crystal; space group; method; net magnetic moment μ [Bohr magnetons per atom]
rhombohedral ZnIr2Os2Ti2Si; R-3m, rhombohedral; r2SCAN; 0.00